First-principles data

formula & symmetry & theory & net magnetization [μB per atom] \\
\hline
ScHfRh6Be & F-43m, no. 216 & r2SCAN & 0.0 \\
Ta2Co & I4/mcm & r2SCAN & 0.0 \\
V2BC & Cmcm, no. 63 & r2SCAN & 0.0 \\
K2CuAuCl6 & C2/m & HSEsol & 0.0 \\
BiCuI4 & Imma, no. 74 & HSE06 & 0.0 \\
pyrophyllite-1Tc (AlSi2O5(OH)) & - & r2SCAN+rVV10 & 0.0 \\
K3BS3 & P21/m, no. 11 & PBE & 0.0 \\
KTl2TaTe4 & I-42m, no. 121 & r2SCAN+rVV10 & 0.0 \\
RbPtF3 & Pm-3m, no. 221 & r2SCAN & 0.0 \\
Cs2TcI4Cl2 & I4/mmm, no. 139 & r2SCAN+rVV10 & 0.0 \\
Na2OsO4 & P-62m, no. 189 & r2SCAN & 0.0 \\
ArNi2F6 & Fd-3m & r2SCAN+rVV10 & 0.2 \\
SrCa2SnS4 & P2/m, no. 10 & r2SCAN+rVV10 & 0.0 \\
Li4AmZrN4 & P-3m1, no. 164 & r2SCAN & 0.5 \\
LiBC2N4 & Pc, no. 7 & r2SCAN & 0.0 \\
sodium trithiophosphate (Na3POS3) & Cmc21, no. 36 & r2SCAN & 0.0 \\